Relaxed structures from a DFT study of In at the coincidence interface of Rh(111) with β-Si3N4(0001)

They can include metastable forms and reference structures, such as a clean host or a free molecule. Learned potentials proposed many of the starting structures, and made any amorphous part.

A periodic cell (InN96Rh124Si72), relaxed in r2SCAN with the first 67 atoms held:
293
Lattice="13.4368 0 0 -6.7184 11.6366 0 0 0 22.7301" pbc="T T T"
Rh 10.272 2.327 1.402
Rh 6.217 4.758 1.366
Rh -0.51 6.887 1.366
Rh 3.595 9.337 1.402
Rh -5.709 11.634 1.366
Rh -0.433 11.614 1.402
Rh -0.466 2.345 1.535
Rh 4.921 2.306 1.535
Rh 8.904 4.659 1.485
Rh 2.261 6.991 1.535
Rh -1.768 9.264 1.485
Rh 6.298 9.356 1.485
Rh 11.728 0.051 1.618
Rh 7.529 2.377 1.618
Rh 0.896 9.215 1.618
Rh 3.647 0.031 1.661
Rh 8.957 0.002 1.681
Rh 2.267 2.318 1.717
Rh -1.8 4.586 1.661
Rh 0.871 4.637 1.717
Rh 3.578 4.687 1.717
Rh -3.114 6.835 1.651
Rh 4.869 7.025 1.661
Rh 7.474 7.039 1.651
Rh -4.362 9.404 1.651
N 11.208 1.064 20.898
N 2.041 1.397 20.892
N 6.912 1.42 20.898
N 4.489 4.951 20.892
N 0.186 5.294 20.892
N 8.804 5.269 20.897
N -2.246 8.872 20.897
N 6.876 9.138 20.897
N 2.033 9.158 20.898
Si 5.164 1.6 20.961
Si -1.199 2.488 20.961
Si 9.484 3.67 20.998
Si -1.53 5.523 21.014
Si 5.545 6.323 21.014
Si 2.751 7.554 20.961
Si 5.152 9.348 20.998
Si -1.201 10.26 20.998
Si -4.018 11.432 21.014
N -2.229 3.908 21.07
N 4.496 7.736 21.07
N -2.269 11.634 21.07
N 2.239 3.881 22.198
N 8.957 0.002 22.286
Si 10.708 0.246 22.33
Si 7.87 1.396 22.33
Si 1.521 2.25 22.301
N -0.155 2.424 22.279
N 4.697 2.535 22.279
Si 4.01 4.075 22.301
Si 1.185 5.318 22.301
N 2.175 6.682 22.279
N -4.48 7.76 22.282
Si 1.574 10 22.33
N 9.006 2.753 22.417
Si 8.342 6.039 22.371
N 6.59 6.101 22.415
N -1.86 6.539 22.415
Si -2.683 8.087 22.371
Si 7.775 9.152 22.371
N 4.597 10.22 22.417
N -0.169 10.305 22.417
N -4.733 10.638 22.415
Rh 6.286 1.534 3.692
Rh 11.616 1.551 3.688
Rh 8.926 6.184 3.746
Rh -3.104 8.52 3.746
Rh 2.249 8.559 3.689
Rh 0.881 1.533 3.763
Rh 3.631 1.554 3.821
Rh 8.953 1.564 3.796
Rh -0.474 3.839 3.821
Rh 4.951 3.88 3.762
Rh 7.603 3.889 3.805
Rh 10.295 3.857 3.801
Rh -1.782 6.191 3.788
Rh 0.881 6.227 3.761
Rh 3.561 6.247 3.82
Rh 6.254 6.203 3.79
Rh -0.451 8.523 3.803
Rh 4.907 8.55 3.798
Rh 7.609 8.569 3.751
Rh -4.474 10.879 3.787
Rh -1.771 10.869 3.801
Rh 0.884 10.854 3.797
Rh 3.592 10.859 3.8
Rh 6.283 10.864 3.802
Rh 2.241 3.878 3.867
Rh 2.224 0.788 5.943
Rh -1.795 7.756 5.949
Rh 8.953 7.761 5.875
Rh 4.953 0.789 5.984
Rh 7.62 0.79 5.955
Rh 10.307 0.767 5.955
Rh 12.971 0.778 5.974
Rh 0.874 3.093 5.984
Rh 3.591 3.086 6.005
Rh 6.276 3.09 5.982
Rh 8.963 3.115 5.99
Rh 11.642 3.079 5.99
Rh -0.431 5.436 5.951
Rh 2.252 5.448 5.999
Rh 4.922 5.412 5.951
Rh 7.603 5.429 5.963
Rh 10.295 5.432 5.961
Rh 0.896 7.771 5.975
Rh 3.566 7.781 5.978
Rh 6.273 7.769 5.955
Rh -5.822 10.097 5.965
Rh -3.136 10.083 5.959
Rh -0.461 10.087 5.994
Rh 2.219 10.086 5.958
Rh 4.933 10.082 5.985
Rh 0.874 0.015 8.128
Rh 3.551 0.027 8.09
Rh 8.958 0.002 8.137
Rh 2.227 2.321 8.147
Rh 6.272 4.632 8.135
Rh -1.754 4.672 8.103
Rh 0.904 4.658 8.141
Rh -3.186 7.014 8.108
Rh -0.457 7 8.111
Rh 4.925 6.951 8.094
Rh 7.646 7.01 8.121
Rh -4.484 9.268 8.131
Rh 6.271 0.045 8.154
Rh 10.331 2.306 8.154
Rh 7.648 2.375 8.193
Rh 3.587 4.652 8.163
Rh 8.991 4.675 8.175
Rh 2.259 6.995 8.187
Rh -1.833 9.336 8.173
Rh 0.83 9.315 8.216
Rh 3.555 9.3 8.156
Rh 6.264 9.273 8.178
Rh 4.949 11.59 8.181
Rh -0.429 2.33 8.266
Rh 4.922 2.346 8.265
Rh -1.883 6.244 10.203
Rh 6.337 6.203 10.177
Rh -4.517 10.805 10.179
Rh 9.003 1.563 10.326
Rh 2.264 3.831 10.274
Rh 10.469 3.832 10.29
Rh 4.81 8.407 10.3
Rh 3.572 10.832 10.328
Rh 0.862 10.91 10.329
Rh -1.858 11.039 10.296
Rh 11.635 1.401 10.358
Rh 6.4 1.633 10.368
Rh 2.13 8.649 10.381
Rh 6.268 10.786 10.433
Rh 0.949 1.466 10.507
Rh 3.569 1.691 10.495
Rh -0.311 3.787 10.491
Rh 7.684 3.922 10.468
Rh 4.976 3.953 10.512
Rh 3.441 6.096 10.545
Rh 8.966 6.222 10.454
In 0.802 6.271 10.531
Rh 7.59 8.506 10.468
Rh -3.168 8.556 10.459
Rh -0.56 8.627 10.463
N 2.079 1.361 12.284
Si 9.299 3.678 12.327
N 4.491 4.999 12.282
N 8.632 5.269 12.281
Si -1.596 5.526 12.341
Si 5.619 6.336 12.315
N -2.14 8.711 12.275
N 6.989 9.275 12.289
Si 5.284 9.493 12.326
Si -1.124 10.109 12.337
Si -4.021 11.367 12.316
N 11.248 1.2 12.386
N 6.774 1.351 12.392
Si 5.084 1.556 12.37
Si -1.185 2.576 12.374
N 11.06 3.925 12.383
N 0.099 5.213 12.386
Si 2.887 7.517 12.41
N 4.637 7.828 12.393
N 2.181 9.059 12.415
N -2.239 11.498 12.386
N 2.243 3.873 13.606
N 2.247 11.635 13.622
Si 10.706 0.241 13.677
Si 7.879 1.379 13.681
Si 1.561 2.272 13.683
Si 3.966 4.089 13.682
Si 1.182 5.251 13.719
Si 8.244 6.163 13.71
N -4.467 7.755 13.656
Si -2.726 7.921 13.707
Si 7.955 9.176 13.715
Si 1.591 10.007 13.689
N -0.171 2.49 13.778
N 4.639 2.474 13.77
N 8.871 2.825 13.759
N -2.052 6.338 13.799
N 6.526 6.337 13.787
N 2.259 6.649 13.78
N -0.161 10.153 13.762
N 4.743 10.292 13.753
N -4.471 10.575 13.787
N 11.199 1.041 15.17
N 2.014 1.414 15.156
N 6.936 1.414 15.172
Si 5.196 1.612 15.187
Si -1.196 2.449 15.19
Si 9.437 3.682 15.177
N 11.194 3.864 15.158
N 4.491 4.908 15.154
N 0.223 5.312 15.188
N 8.73 5.293 15.163
Si -1.529 5.473 15.207
Si 5.513 6.341 15.195
Si 2.725 7.565 15.197
N 4.476 7.765 15.156
N -2.223 8.784 15.16
N 2.027 9.173 15.181
N 6.949 9.185 15.162
Si 5.199 9.379 15.176
Si -1.185 10.205 15.181
Si -3.973 11.45 15.197
N -2.223 11.634 15.157
N 8.96 -0.001 16.596
Si 10.706 0.191 16.599
Si 7.92 1.415 16.601
Si 1.534 2.267 16.598
N -0.217 2.439 16.625
N 4.716 2.466 16.622
N 8.942 2.849 16.627
N 2.243 3.878 16.59
Si 3.992 4.07 16.598
Si 1.203 5.298 16.617
Si 8.252 6.147 16.606
N -2.007 6.34 16.642
N 6.498 6.323 16.635
N 2.231 6.725 16.634
N -4.476 7.757 16.602
Si -2.728 7.947 16.606
Si 7.922 9.176 16.608
Si 1.536 10.028 16.606
N -0.218 10.195 16.63
N 4.721 10.225 16.624
N -4.486 10.606 16.636
N 11.213 1.026 18.046
N 2.003 1.407 18.044
N 6.943 1.439 18.047
N 4.501 4.908 18.042
N -2.223 8.789 18.049
N 6.94 9.196 18.049
Si 5.19 1.608 18.063
Si -1.2 2.46 18.064
Si 9.452 3.687 18.074
N -2.239 3.881 18.089
N 0.219 5.321 18.055
N 8.724 5.289 18.05
Si -1.533 5.493 18.093
Si 5.526 6.339 18.087
Si 2.736 7.57 18.069
N 4.485 7.758 18.089
N 2.004 9.172 18.052
Si 5.189 9.368 18.074
Si -1.199 10.22 18.076
Si -3.989 11.441 18.088
N -2.24 11.635 18.088
N 8.958 0.002 19.511
Si 10.707 0.184 19.481
Si 7.926 1.425 19.482
Si 1.525 2.268 19.477
N -0.225 2.452 19.496
N 4.709 2.459 19.494
N 8.962 2.844 19.525
N 2.241 3.88 19.493
Si 3.994 4.066 19.477
Si 1.204 5.305 19.483
Si 8.259 6.145 19.492
N 6.51 6.319 19.534
N -2.009 6.359 19.536
N 2.238 6.727 19.498
N -4.479 7.759 19.513
Si -2.733 7.96 19.493
Si 7.91 9.171 19.494
Si 1.523 10.033 19.483
N -0.225 10.22 19.526
N 4.7 10.213 19.523
N -4.502 10.599 19.534

A periodic cell (InN96Rh124Si72), relaxed in r2SCAN with the first 67 atoms held:
293
Lattice="13.4368 0 0 -6.7184 11.6366 0 0 0 22.7301" pbc="T T T"
Rh 10.272 2.327 1.402
Rh 6.217 4.758 1.366
Rh -0.51 6.887 1.366
Rh 3.595 9.337 1.402
Rh -5.709 11.634 1.366
Rh -0.433 11.614 1.402
Rh -0.466 2.345 1.535
Rh 4.921 2.306 1.535
Rh 8.904 4.659 1.485
Rh 2.261 6.991 1.535
Rh -1.768 9.264 1.485
Rh 6.298 9.356 1.485
Rh 11.728 0.051 1.618
Rh 7.529 2.377 1.618
Rh 0.896 9.215 1.618
Rh 3.647 0.031 1.661
Rh 8.957 0.002 1.681
Rh 2.267 2.318 1.717
Rh -1.8 4.586 1.661
Rh 0.871 4.637 1.717
Rh 3.578 4.687 1.717
Rh -3.114 6.835 1.651
Rh 4.869 7.025 1.661
Rh 7.474 7.039 1.651
Rh -4.362 9.404 1.651
N 11.208 1.064 20.898
N 2.041 1.397 20.892
N 6.912 1.42 20.898
N 4.489 4.951 20.892
N 0.186 5.294 20.892
N 8.804 5.269 20.897
N -2.246 8.872 20.897
N 6.876 9.138 20.897
N 2.033 9.158 20.898
Si 5.164 1.6 20.961
Si -1.199 2.488 20.961
Si 9.484 3.67 20.998
Si -1.53 5.523 21.014
Si 5.545 6.323 21.014
Si 2.751 7.554 20.961
Si 5.152 9.348 20.998
Si -1.201 10.26 20.998
Si -4.018 11.432 21.014
N -2.229 3.908 21.07
N 4.496 7.736 21.07
N -2.269 11.634 21.07
N 2.239 3.881 22.198
N 8.957 0.002 22.286
Si 10.708 0.246 22.33
Si 7.87 1.396 22.33
Si 1.521 2.25 22.301
N -0.155 2.424 22.279
N 4.697 2.535 22.279
Si 4.01 4.075 22.301
Si 1.185 5.318 22.301
N 2.175 6.682 22.279
N -4.48 7.76 22.282
Si 1.574 10 22.33
N 9.006 2.753 22.417
Si 8.342 6.039 22.371
N 6.59 6.101 22.415
N -1.86 6.539 22.415
Si -2.683 8.087 22.371
Si 7.775 9.152 22.371
N 4.597 10.22 22.417
N -0.169 10.305 22.417
N -4.733 10.638 22.415
Rh 6.274 1.537 3.682
Rh 11.626 1.559 3.68
Rh 8.927 6.186 3.749
Rh -3.103 8.52 3.748
Rh 2.252 8.548 3.683
Rh 7.608 8.572 3.749
Rh 0.88 1.531 3.764
Rh 3.628 1.553 3.824
Rh 8.956 1.564 3.799
Rh -0.472 3.84 3.827
Rh 4.951 3.88 3.765
Rh 7.607 3.885 3.812
Rh 10.295 3.859 3.809
Rh -1.783 6.195 3.792
Rh 0.881 6.229 3.762
Rh 3.559 6.248 3.826
Rh 6.254 6.203 3.794
Rh -0.451 8.526 3.813
Rh 4.911 8.552 3.801
Rh -4.475 10.877 3.791
Rh -1.772 10.867 3.808
Rh 0.884 10.856 3.8
Rh 3.592 10.858 3.805
Rh 6.279 10.864 3.814
Rh 2.239 3.878 3.875
Rh 2.222 0.793 5.941
Rh 7.599 0.798 5.932
Rh 10.326 0.777 5.933
Rh -0.426 5.437 5.943
Rh 4.919 5.409 5.943
Rh 8.955 7.759 5.882
Rh 2.224 10.062 5.933
Rh 4.949 0.788 5.991
Rh 12.972 0.78 5.986
Rh 0.872 3.105 6.013
Rh 3.592 3.083 6.012
Rh 6.276 3.088 5.989
Rh 8.967 3.103 6.014
Rh 11.641 3.078 5.996
Rh 2.25 5.449 6.008
Rh 7.606 5.425 5.966
Rh 10.293 5.433 5.966
Rh -1.785 7.755 5.967
Rh 0.903 7.771 5.988
Rh 3.563 7.774 5.994
Rh 6.274 7.764 5.962
Rh -5.824 10.094 5.97
Rh -3.134 10.079 5.966
Rh -0.454 10.094 6.013
Rh 4.92 10.078 6.013
Rh 0.898 0.008 8.131
Rh 3.529 0.028 8.096
Rh -1.741 4.686 8.102
Rh 6.26 4.652 8.135
Rh 4.93 6.924 8.099
Rh -3.177 7.008 8.133
Rh -0.447 6.976 8.133
Rh 7.653 7.005 8.129
Rh -4.483 9.262 8.134
Rh 6.226 0.047 8.176
Rh 2.23 2.33 8.164
Rh 10.361 2.341 8.18
Rh 7.631 2.418 8.227
Rh 3.582 4.646 8.156
Rh 0.904 4.662 8.159
Rh 8.996 4.676 8.187
Rh -1.831 9.334 8.187
Rh 0.804 9.278 8.228
Rh 3.566 9.25 8.177
Rh 6.266 9.267 8.187
In 2.238 11.635 8.21
Rh 4.996 11.578 8.227
Rh -0.425 2.319 8.277
Rh 4.92 2.348 8.278
Rh 2.223 6.964 8.276
Rh 6.343 6.202 10.19
Rh -1.828 6.271 10.191
Rh -4.517 10.804 10.188
Rh 2.241 3.877 10.295
Rh 10.484 3.859 10.3
Rh 4.821 8.385 10.299
Rh -1.867 11.024 10.297
Rh 11.647 1.403 10.37
Rh 6.398 1.631 10.37
Rh 2.106 8.599 10.368
Rh 0.939 1.47 10.515
Rh 9.018 1.582 10.465
Rh 3.549 1.708 10.517
Rh -0.292 3.825 10.517
Rh 7.681 3.939 10.477
Rh 4.977 3.953 10.514
Rh 3.463 6.095 10.521
Rh 0.805 6.204 10.508
Rh 8.993 6.213 10.461
Rh 7.595 8.496 10.475
Rh -3.159 8.565 10.472
Rh -0.535 8.56 10.466
Rh 3.581 10.788 10.471
Rh 6.291 10.774 10.465
Rh 0.838 10.896 10.467
N 2.085 1.363 12.282
Si 9.308 3.669 12.324
N 4.49 5.003 12.278
N 0.139 5.267 12.279
N 8.621 5.257 12.278
Si -1.585 5.551 12.319
Si 5.599 6.354 12.317
N -2.147 8.718 12.283
N 6.958 9.297 12.283
Si 5.24 9.5 12.323
Si -1.113 10.105 12.323
Si -4.016 11.366 12.319
N 11.199 1.223 12.392
N 6.779 1.328 12.392
Si 5.085 1.551 12.367
Si -1.199 2.579 12.368
N 11.073 3.947 12.389
Si 2.832 7.509 12.368
N 4.599 7.831 12.388
N 2.179 9.088 12.389
N -2.237 11.494 12.388
N 8.958 0.001 13.631
N 2.239 3.879 13.586
N 8.957 7.757 13.646
Si 10.695 0.246 13.688
Si 7.876 1.382 13.688
Si 1.558 2.276 13.676
Si 3.966 4.09 13.675
Si 1.192 5.27 13.675
Si 8.233 6.162 13.702
Si -2.737 7.928 13.705
Si 7.938 9.181 13.705
Si 1.583 10.01 13.687
N -0.178 2.498 13.768
N 4.643 2.477 13.766
N 8.868 2.828 13.761
N -2.039 6.348 13.784
N 6.516 6.348 13.783
N 2.25 6.664 13.766
N -0.165 10.145 13.761
N 4.733 10.301 13.762
N -4.479 10.575 13.785
N 4.485 4.911 15.149
N 0.222 5.309 15.149
N 4.49 -0.001 15.155
N 11.196 1.047 15.175
N 2.009 1.418 15.15
N 6.932 1.417 15.175
Si 5.192 1.613 15.187
Si -1.2 2.455 15.187
Si 9.432 3.687 15.177
N 11.19 3.87 15.155
N 8.725 5.298 15.158
Si -1.531 5.478 15.194
Si 5.508 6.345 15.193
Si 2.725 7.57 15.186
N 4.473 7.769 15.154
N -2.233 8.787 15.159
N 2.025 9.175 15.174
N 6.943 9.189 15.16
Si 5.194 9.383 15.177
Si -1.191 10.205 15.177
Si -3.979 11.452 15.194
N 8.957 0.001 16.595
Si 10.704 0.193 16.603
Si 7.918 1.417 16.603
Si 1.531 2.269 16.595
N -0.22 2.444 16.622
N 4.711 2.468 16.621
N 8.939 2.852 16.627
N 2.239 3.88 16.578
Si 3.988 4.072 16.594
Si 1.198 5.298 16.594
Si 8.247 6.149 16.604
N -2.005 6.343 16.633
N 6.493 6.323 16.632
N 2.225 6.727 16.621
N -4.48 7.758 16.599
Si -2.731 7.948 16.605
Si 7.919 9.178 16.605
Si 1.532 10.029 16.602
N -0.222 10.196 16.626
N 4.717 10.227 16.627
N -4.491 10.609 16.634
N 11.212 1.028 18.048
N 2.001 1.409 18.04
N 6.941 1.44 18.048
N 4.497 4.909 18.04
N 0.218 5.322 18.04
N 8.722 5.291 18.048
N -2.225 8.789 18.048
N 2.001 9.172 18.047
N 6.937 9.196 18.048
N 4.476 -0.001 18.086
Si 5.187 1.609 18.063
Si -1.202 2.462 18.063
Si 9.45 3.689 18.074
N -2.241 3.883 18.086
Si -1.534 5.494 18.086
Si 5.523 6.34 18.085
Si 2.731 7.569 18.063
N 4.481 7.758 18.086
Si 5.186 9.367 18.074
Si -1.201 10.22 18.074
Si -3.992 11.443 18.086
N 8.957 0.002 19.509
Si 10.706 0.184 19.482
Si 7.925 1.425 19.482
Si 1.524 2.269 19.476
N -0.226 2.453 19.494
N 4.707 2.46 19.494
N 8.961 2.845 19.524
N 2.239 3.881 19.489
Si 3.992 4.067 19.476
Si 1.201 5.305 19.476
Si 8.258 6.146 19.492
N 6.508 6.319 19.532
N -2.008 6.359 19.532
N 2.234 6.728 19.494
N -4.48 7.759 19.513
Si -2.733 7.96 19.492
Si 7.909 9.171 19.492
Si 1.522 10.032 19.482
N -0.226 10.22 19.524
N 4.699 10.213 19.524
N -4.503 10.6 19.533

A periodic cell (InN96Rh124Si72), relaxed in r2SCAN with the first 67 atoms held:
293
Lattice="13.4368 0 0 -6.7184 11.6366 0 0 0 22.7301" pbc="T T T"
Rh 10.272 2.327 1.402
Rh 6.217 4.758 1.366
Rh -0.51 6.887 1.366
Rh 3.595 9.337 1.402
Rh -5.709 11.634 1.366
Rh -0.433 11.614 1.402
Rh -0.466 2.345 1.535
Rh 4.921 2.306 1.535
Rh 8.904 4.659 1.485
Rh 2.261 6.991 1.535
Rh -1.768 9.264 1.485
Rh 6.298 9.356 1.485
Rh 11.728 0.051 1.618
Rh 7.529 2.377 1.618
Rh 0.896 9.215 1.618
Rh 3.647 0.031 1.661
Rh 8.957 0.002 1.681
Rh 2.267 2.318 1.717
Rh -1.8 4.586 1.661
Rh 0.871 4.637 1.717
Rh 3.578 4.687 1.717
Rh -3.114 6.835 1.651
Rh 4.869 7.025 1.661
Rh 7.474 7.039 1.651
Rh -4.362 9.404 1.651
N 11.208 1.064 20.898
N 2.041 1.397 20.892
N 6.912 1.42 20.898
N 4.489 4.951 20.892
N 0.186 5.294 20.892
N 8.804 5.269 20.897
N -2.246 8.872 20.897
N 6.876 9.138 20.897
N 2.033 9.158 20.898
Si 5.164 1.6 20.961
Si -1.199 2.488 20.961
Si 9.484 3.67 20.998
Si -1.53 5.523 21.014
Si 5.545 6.323 21.014
Si 2.751 7.554 20.961
Si 5.152 9.348 20.998
Si -1.201 10.26 20.998
Si -4.018 11.432 21.014
N -2.229 3.908 21.07
N 4.496 7.736 21.07
N -2.269 11.634 21.07
N 2.239 3.881 22.198
N 8.957 0.002 22.286
Si 10.708 0.246 22.33
Si 7.87 1.396 22.33
Si 1.521 2.25 22.301
N -0.155 2.424 22.279
N 4.697 2.535 22.279
Si 4.01 4.075 22.301
Si 1.185 5.318 22.301
N 2.175 6.682 22.279
N -4.48 7.76 22.282
Si 1.574 10 22.33
N 9.006 2.753 22.417
Si 8.342 6.039 22.371
N 6.59 6.101 22.415
N -1.86 6.539 22.415
Si -2.683 8.087 22.371
Si 7.775 9.152 22.371
N 4.597 10.22 22.417
N -0.169 10.305 22.417
N -4.733 10.638 22.415
Rh 6.291 1.528 3.692
Rh 11.625 1.545 3.688
Rh 8.93 6.179 3.75
Rh -3.099 8.511 3.743
Rh 2.26 8.551 3.681
Rh 0.887 1.525 3.76
Rh 3.636 1.549 3.821
Rh 8.96 1.558 3.797
Rh -0.464 3.832 3.82
Rh 4.957 3.874 3.762
Rh 7.611 3.883 3.807
Rh 10.301 3.851 3.797
Rh -1.776 6.186 3.786
Rh 0.891 6.219 3.755
Rh 3.567 6.24 3.824
Rh 6.259 6.197 3.794
Rh -0.447 8.513 3.8
Rh 4.92 8.542 3.795
Rh 7.615 8.566 3.75
Rh 3.6 10.849 3.797
Rh -4.465 10.872 3.794
Rh -1.764 10.865 3.795
Rh 0.89 10.851 3.788
Rh 6.292 10.86 3.804
Rh 2.247 3.869 3.871
Rh 2.233 0.782 5.949
Rh 10.323 0.755 5.947
Rh -0.423 5.414 5.934
Rh -4.471 7.749 5.882
Rh -3.135 10.079 5.94
Rh 2.251 10.077 5.925
Rh 4.963 0.773 5.985
Rh 7.631 0.778 5.956
Rh 12.987 0.768 5.984
Rh 0.885 3.091 6.008
Rh 3.602 3.072 6.012
Rh 6.284 3.075 5.981
Rh 8.975 3.103 5.991
Rh 11.649 3.056 5.974
Rh 2.261 5.435 6.005
Rh 4.933 5.397 5.951
Rh 7.613 5.416 5.966
Rh 10.303 5.421 5.961
Rh -1.777 7.744 5.961
Rh 0.916 7.753 5.955
Rh 3.578 7.762 5.982
Rh 6.287 7.754 5.962
Rh -5.808 10.085 5.973
Rh -0.45 10.075 5.973
Rh 4.952 10.069 5.985
Rh 3.574 0.012 8.105
Rh -1.741 4.636 8.079
Rh 6.282 4.612 8.133
Rh 4.933 6.924 8.095
Rh -3.165 6.996 8.134
Rh -0.422 6.965 8.091
Rh 7.661 6.99 8.136
Rh -4.463 9.25 8.137
Rh -1.812 9.331 8.146
Rh 0.901 9.315 8.1
Rh 3.579 9.273 8.138
Rh -5.828 11.629 8.14
Rh 2.264 11.618 8.124
Rh 6.297 0.012 8.16
Rh 2.237 2.308 8.156
Rh 10.352 2.286 8.15
Rh 7.667 2.35 8.188
Rh 0.912 4.646 8.158
Rh 3.603 4.63 8.159
Rh 9.003 4.657 8.178
Rh 6.285 9.259 8.177
Rh 4.963 11.567 8.2
Rh -0.42 2.309 8.266
Rh 4.942 2.325 8.262
Rh 2.242 6.947 8.262
Rh -1.836 6.196 10.166
Rh 6.343 6.171 10.187
Rh -4.49 10.792 10.188
Rh 9.032 1.527 10.319
Rh 2.261 3.843 10.296
Rh 10.47 3.812 10.3
Rh 4.845 8.385 10.293
Rh 2.19 8.566 10.33
Rh 3.59 10.784 10.332
Rh 0.907 10.885 10.319
Rh -1.802 10.989 10.325
Rh 11.659 1.39 10.369
Rh 6.43 1.579 10.36
Rh 7.694 3.879 10.435
In -0.457 8.48 10.435
Rh 0.937 1.462 10.494
Rh 3.555 1.673 10.46
Rh -0.301 3.807 10.511
Rh 0.858 6.131 10.508
Rh 3.497 6.071 10.524
Rh 8.992 6.202 10.469
Rh -3.15 8.526 10.465
Rh 7.585 8.481 10.479
Rh 6.297 10.767 10.481
Rh 5.002 3.909 10.56
N 2.014 1.399 12.284
Si 9.29 3.725 12.332
N 4.48 5.013 12.284
N 0.123 5.266 12.29
N 8.651 5.32 12.305
Si -1.598 5.574 12.324
Si 5.595 6.361 12.316
N 6.949 9.317 12.277
Si 5.228 9.507 12.327
Si -4.073 11.422 12.319
N 11.217 1.226 12.39
N 6.748 1.417 12.398
Si 5.07 1.67 12.351
Si -1.215 2.598 12.377
N 11.06 3.963 12.39
Si 2.813 7.516 12.366
N 4.588 7.84 12.384
N -2.234 8.828 12.374
N 2.131 9.081 12.388
Si -1.262 10.222 12.446
N -2.301 11.624 12.399
N 8.937 0.024 13.612
N 2.219 3.902 13.601
Si 10.679 0.264 13.679
Si 7.858 1.412 13.679
Si 1.529 2.305 13.686
Si 3.939 4.125 13.694
Si 1.172 5.285 13.682
Si 8.221 6.197 13.724
N 8.929 7.79 13.684
Si -2.77 7.969 13.743
Si 7.921 9.213 13.711
Si 1.559 10.032 13.674
N -0.2 2.533 13.78
N 4.614 2.52 13.786
N 8.86 2.854 13.756
N -2.05 6.386 13.787
N 6.501 6.362 13.788
N 2.24 6.672 13.768
N -0.196 10.211 13.784
N 4.709 10.312 13.758
N -4.508 10.614 13.785
N 4.472 0.021 15.168
N 11.18 1.063 15.172
N 1.992 1.441 15.154
N 6.918 1.442 15.171
Si 5.176 1.637 15.187
Si -1.22 2.477 15.193
Si 9.419 3.707 15.179
N 11.174 3.894 15.16
N 4.465 4.94 15.163
N 0.206 5.332 15.156
N 8.712 5.318 15.169
Si -1.547 5.503 15.197
Si 5.493 6.367 15.2
Si 2.707 7.589 15.184
N 4.456 7.79 15.155
N -2.246 8.81 15.198
N 1.997 9.193 15.165
N 6.924 9.213 15.163
Si 5.176 9.401 15.178
Si -1.209 10.23 15.216
Si -3.999 11.477 15.198
N 8.945 0.016 16.591
Si 10.691 0.208 16.601
Si 7.905 1.433 16.599
Si 1.517 2.286 16.6
N -0.234 2.459 16.625
N 4.7 2.485 16.628
N 8.929 2.865 16.625
N 2.226 3.896 16.585
Si 3.975 4.088 16.602
Si 1.186 5.315 16.596
Si 8.236 6.164 16.614
N 6.482 6.341 16.637
N -2.019 6.356 16.643
N 2.212 6.744 16.62
N 8.944 7.774 16.614
Si -2.744 7.962 16.628
Si 7.905 9.193 16.606
Si 1.523 10.044 16.603
N -0.229 10.215 16.647
N 4.701 10.242 16.629
N -4.505 10.625 16.634
N 11.203 1.037 18.049
N 1.993 1.42 18.04
N 6.933 1.45 18.047
N 4.489 4.92 18.047
N 0.21 5.332 18.044
N 1.996 9.182 18.046
N 4.468 0.009 18.092
Si 5.18 1.619 18.064
Si -1.21 2.47 18.067
Si 9.442 3.697 18.075
N 11.188 3.89 18.09
N 8.714 5.299 18.051
Si -1.542 5.501 18.089
Si 5.515 6.35 18.09
Si 2.724 7.578 18.062
N 4.473 7.768 18.087
N -2.232 8.8 18.066
N 6.928 9.207 18.051
Si 5.177 9.377 18.074
Si -1.209 10.231 18.09
Si -4 11.453 18.087
N 8.954 0.006 19.509
Si 10.702 0.188 19.482
Si 7.921 1.429 19.48
Si 1.52 2.274 19.479
N -0.229 2.457 19.495
N 4.703 2.465 19.498
N 8.957 2.849 19.523
N 2.235 3.885 19.492
Si 3.988 4.071 19.479
Si 1.197 5.31 19.476
Si 8.253 6.149 19.496
N 6.504 6.324 19.534
N -2.014 6.361 19.538
N 2.231 6.734 19.493
N 8.952 7.763 19.517
Si -2.739 7.962 19.5
Si 7.905 9.176 19.491
Si 1.522 10.037 19.483
N -0.226 10.226 19.53
N 4.694 10.217 19.527
N -4.508 10.605 19.532
